Q: What does transition-state theory on rev-vdW-DF2//r2SCAN+rVV10 give for the reaction [C2H6N]* + MoO2Cl2 → Cl* + [C2H6N]MoO2Cl at a full inhibitor layer of (dimethylamino)trimethylsilane (bound by SiMe3(NMe2) + F* → C2H6N* + SiC3H9F; 2.5 per nm²), less one molecule per cell, on fluorine-functionalized amorphous HfO₂ at a coverage of 6.7 F/nm² (A = 1.19 nm², P = 10 Pa) (remark: not checked against measurements; one patch of a glass that a learned potential made; other bonds change too; the slab has a lower form; with estimated vibrations)?
A: The log10 of the site-normalised net rate (s⁻¹) at 250 °C, parallel reactions not considered is -11.9, the log10 of the site-normalised net rate (s⁻¹) at 400 °C, parallel reactions not considered is -9.5 and the log10 of the site-normalised net rate (s⁻¹) at 550 °C, parallel reactions not considered is -7.9.

Q: What does transition-state theory on r2SCAN+rVV10 give for the reaction [C4H9S]* + LaCp3 → C5H5* + [C4H9S]La(C5H5)2 (LaCp3 = tris(cyclopentadienyl)lanthanum) at a full inhibitor layer of butanethiol (bound by BuSH → C4H9S* + ½ H2; 6.1 per nm²), less one molecule per cell, on clean W(110) surface (A = 1.48 nm², P = 10 Pa) (remark: not checked against measurements; from a constrained structure, not a true saddle; the final products' energy is unknown; the reference layer relaxed to a lower form; with estimated vibrations)?
A: The log10 of the site-normalised net rate (s⁻¹) at 150 °C, parallel reactions not considered is -45.7, the log10 of the site-normalised net rate (s⁻¹) at 250 °C, parallel reactions not considered is -37.5 and the log10 of the site-normalised net rate (s⁻¹) at 350 °C, parallel reactions not considered is -31.9.

Q: What does transition-state theory on r2SCAN+rVV10 give for the reaction O-H* + LaCp3 → O-La(C5H5)2* + CpH (LaCp3 = tris(cyclopentadienyl)lanthanum) at a full inhibitor layer of (dimethylamino)trimethylsilane (bound by SiMe3(NMe2) + H* → SiC3H9* + C2H7N; 2.8 per nm²) on OH-terminated amorphous SiO₂ (4.1 OH nm⁻²) (A = 1.45 nm², P = 10 Pa) (remark: not checked against measurements; a spectator ligand has slipped on or left its metal; one patch of a glass that a learned potential made; the slab has a lower form; with estimated vibrations)?
A: The log10 of the site-normalised net rate (s⁻¹) at 150 °C, parallel reactions not considered is -26.4, the log10 of the site-normalised net rate (s⁻¹) at 250 °C, parallel reactions not considered is -21.7 and the log10 of the site-normalised net rate (s⁻¹) at 350 °C, parallel reactions not considered is -18.5.

Q: What does transition-state theory on rev-vdW-DF2//r2SCAN+rVV10 give for the reaction Ru(C5H5)* + H2 → RuH* + CpH on a-TiO₂ (4.1 OH nm⁻²) holding the O-Ru(C₅H₅)* left by the reaction of bis(cyclopentadienyl)ruthenium with O-H*, which releases cyclopentadiene (A = 1.46 nm², P = 10 Pa) (remark: not checked against measurements; a higher saddle may lie on the way; a structure isn't fully relaxed; includes a rearrangement of the surface; one patch of a glass that a learned potential made; the adsorbed and transition states count from slightly different forms of the surface; the reference surface relaxed to a lower form; with estimated vibrations)?
A: The log10 of the site-normalised net rate (s⁻¹) at 150 °C, parallel reactions not considered is -27.1, the log10 of the site-normalised net rate (s⁻¹) at 250 °C, parallel reactions not considered is -20.6, the log10 of the site-normalised net rate (s⁻¹) at 350 °C, parallel reactions not considered is -16.3 and the log10 of the site-normalised net rate (s⁻¹) at 450 °C, parallel reactions not considered is -13.1.

Task: estimate the transition-state theory on r2SCAN+rVV10 result for the reaction Ru(cymene)(chd) → Ru(cymene)* + chd* (Ru(cymene)(chd) = (1,3-cyclohexadiene)(p-cymene)ruthenium) at a full inhibitor layer of acetylacetone (enol) (bound by Hacac → C5H7O2* + ½ H2; 3.4 per nm²) on TiN(100) (clean surface) (A = 1.78 nm², P = 10 Pa) (remark: not checked against measurements; a surface atom is drawn up, over an unknown barrier; from a constrained structure, not a true saddle; its electronic state is in doubt; the final products' energy is unknown; with estimated vibrations).
Answer: log10 of the site-normalised net rate (s⁻¹) at 150 °C, parallel reactions not considered -78.2, log10 of the site-normalised net rate (s⁻¹) at 250 °C, parallel reactions not considered -63.7 and log10 of the site-normalised net rate (s⁻¹) at 350 °C, parallel reactions not considered -53.9

Q: What does transition-state theory on optB88-vdW//r2SCAN+rVV10 give for the reaction Hf(MeCp)2Me2 → C14H19Hf* + H* (by C-H scission; Hf(MeCp)2Me2 = dimethylbis(methylcyclopentadienyl)hafnium) at a full inhibitor layer of (dimethylamino)trimethylsilane (bound by SiMe3(NMe2) → SiC5H14N* + ½ H2; 1.9 per nm²) on clean Ru(0001) surface (A = 1.57 nm², P = 10 Pa) (remark: not checked against measurements; assumes that the H is carried off; the inhibitors move aside, over an unknown barrier; with estimated vibrations)?
A: The log10 of the site-normalised net rate (s⁻¹) at 150 °C, parallel reactions not considered is -7.2, the log10 of the site-normalised net rate (s⁻¹) at 250 °C, parallel reactions not considered is -6.5 and the log10 of the site-normalised net rate (s⁻¹) at 350 °C, parallel reactions not considered is -5.9.

Q: What does transition-state theory on optB88-vdW//r2SCAN+rVV10 give for the reaction O-H* + SiMe3(NMe2) → O-SiMe3* + HNMe2 (SiMe3(NMe2) = (dimethylamino)trimethylsilane) on OH-terminated amorphous Al₂O₃ (7.2 OH nm⁻²) (A = 1.11 nm², P = 10 Pa) (remark: r2SCAN+rVV10 missed its lab check on sticking probabilities; one patch of a glass that a learned potential made; the saddle may be that of another motion; the slab has a lower form)?
A: The log10 of the site-normalised net rate (s⁻¹) at 150 °C, parallel reactions not considered is 1.5, the log10 of the site-normalised net rate (s⁻¹) at 250 °C, parallel reactions not considered is 0.6 and the log10 of the site-normalised net rate (s⁻¹) at 350 °C, parallel reactions not considered is 0.1.

Task: estimate the transition-state theory on rev-vdW-DF2//r2SCAN+rVV10 result for the reaction MoCl5 → MoCl4* + Cl* at a full inhibitor layer of benzenethiol (bound by PhSH → C6H5S* + ½ H2; 2.0 per nm²), less one molecule per cell, on clean Mo(110) surface (A = 1.54 nm², P = 10 Pa) (remark: not checked against measurements; its electronic state is in doubt; the product can fall back, so it assumes a further step that takes 1 s; with estimated vibrations).
Answer: log10 of the site-normalised net rate (s⁻¹) at 250 °C, parallel reactions not considered 1.1, log10 of the site-normalised net rate (s⁻¹) at 400 °C, parallel reactions not considered 0.8 and log10 of the site-normalised net rate (s⁻¹) at 550 °C, parallel reactions not considered 0.7

Q: What does transition-state theory on r2SCAN+rVV10 give for the reaction TiBr4 → TiBr3* + Br* at a full inhibitor layer of aniline (bound by aniline → C6H6N* + ½ H2; 5.4 per nm²), less one molecule per cell, on bare Cu(111) (1.48 nm² cell, gas at 10 Pa) (remark: not checked against measurements; an inhibitor lifts off the surface, over an unknown barrier; from a constrained structure, not a true saddle; includes a rearrangement of the surface; the inhibitors move aside, over an unknown barrier; the product can fall back, so it assumes a further step that takes 1 s; the top may be a constrained point on the way into the layer; with estimated vibrations)?
A: The log10 of the site-normalised net rate (s⁻¹) at 250 °C, parallel reactions not considered is -10.6, the log10 of the site-normalised net rate (s⁻¹) at 400 °C, parallel reactions not considered is -11.0 and the log10 of the site-normalised net rate (s⁻¹) at 550 °C, parallel reactions not considered is -11.2.